Simulation summary

At the HISS level, Ni6SiSb (space group P4/mmm, No. 123) shows a density of states within about 0.2 eV of the Fermi level of 0.272 states/eV per atom, a shear modulus (Hill average) of 87.01 GPa, a Young's modulus (Hill average) of 230.7 GPa, an elastic constant C11 of 314.8 GPa, an elastic constant C12 of 167.0 GPa and an elastic constant C13 of 177.8 GPa.
At the PBEsol level, Ag5Sn (space group P-62m, No. 189) shows a density of states within about 0.2 eV of the Fermi level of 0.308 states/eV per atom.
According to r²SCAN+D3(BJ), AlSe (space group P6_3/mmc, No. 194) has a density of states within about 0.2 eV of the Fermi level of 0.380 states/eV per atom, a mean Fermi velocity of 5.509 10⁵ m/s and an energy relative to the R3m structure of 481.5 meV/atom.
According to PBEsol, Ba2Cu2In (space group Immm, No. 71) has a density of states within about 0.2 eV of the Fermi level of 0.662 states/eV per atom, a shear modulus (Hill average) of 15.68 GPa, a Young's modulus (Hill average) of 41.23 GPa, a Poisson's ratio (Hill average) of 0.315, a longitudinal speed of sound in a polycrystal of 3.001 km/s and a transverse speed of sound in a polycrystal of 1.560 km/s.
According to LDA, La2InGe (space group Fm-3m) has a density of states within about 0.2 eV of the Fermi level of 0.850 states/eV per atom and a mean Fermi velocity of 4.181 10⁵ m/s.
According to N12, LuAuGe (space group P6_3mc, No. 186) (under uniaxial strain of +1% in the [1-100] direction) has a density of states within about 0.2 eV of the Fermi level of 0.182 states/eV per atom.
According to r²SCAN+SOC, LaTiPt2Ga (space group I-4m2, No. 119) has a density of states within about 0.2 eV of the Fermi level of 0.844 states/eV per atom.
According to HSE12s, TaW2Nb (space group Pm, No. 6) (in the TaW2Mo lattice) has a density of states within about 0.2 eV of the Fermi level of 0.635 states/eV per atom and a mean Fermi velocity of 6.023 10⁵ m/s.
According to HSE12, Nb2Pt (space group I4/mcm) (on the lattice of Nb2Co) has a density of states within about 0.2 eV of the Fermi level of 0.636 states/eV per atom.
At the PBEsol level, VCo2 (space group Immm, No. 71) shows a density of states within about 0.2 eV of the Fermi level of 1.405 states/eV per atom, a mean Fermi velocity of 2.420 10⁵ m/s, a spin polarisation near the Fermi level of -36.42 %, a shear modulus (Hill average) of 94.78 GPa, a Young's modulus (Hill average) of 251.3 GPa and a largest spin moment on one atom of 0.808 μB.
According to PBEsol+SOC, Mn2CoGe (space group F-43m, No. 216) (remark: doubtful) has a density of states within about 0.2 eV of the Fermi level of 1.041 states/eV per atom, a largest spin moment on one atom of 3.131 μB and a largest orbital moment on one atom, in size of 0.054 μB.
At the HSE06 level, Zn3Si (space group Pmm2, No. 25) shows a density of states within about 0.2 eV of the Fermi level of 0.266 states/eV per atom and a mean Fermi velocity of 12.41 10⁵ m/s.
According to PBEsol, LaAuZn2Sn (space group I4mm, No. 107) (in the SrAuZn2Sn lattice) has a density of states within about 0.2 eV of the Fermi level of 0.422 states/eV per atom, a Drude plasma energy (mean over directions) of 4.779 eV, a Drude plasma energy (in the basal plane) of 4.737 eV, a Drude plasma energy (along c) of 4.861 eV, a resistivity times mean free path, ρλ (mean over directions) of 15.44 10⁻¹⁶ Ω m² and a resistivity times mean free path, ρλ (in the basal plane) of 15.18 10⁻¹⁶ Ω m².
At the HISS level, WRuNi2 (space group I4/mmm) shows a density of states within about 0.2 eV of the Fermi level of 0.639 states/eV per atom, a shear modulus (Hill average) of 127.0 GPa, a Young's modulus (Hill average) of 335.2 GPa, an energy relative to the I-4m2 structure of 66.58 meV/atom, a Poisson's ratio (Hill average) of 0.320 and a longitudinal speed of sound in a polycrystal of 5.914 km/s.
At the r²SCAN+rVV10 level, VCuZn6 (space group P4/mmm, No. 123) shows a density of states within about 0.2 eV of the Fermi level of 0.377 states/eV per atom.
According to r²SCAN+rVV10, MnNi7 (space group Fm-3m, No. 225) ((001) biaxial strain, ε = -2.25%) has a density of states within about 0.2 eV of the Fermi level of 0.881 states/eV per atom, a spin polarisation near the Fermi level of -67.81 %, a largest spin moment on one atom of 3.504 μB, an energy relative to the unstrained cell of 10.12 meV/atom and a mean in-plane stress, positive in tension of -7.298 GPa.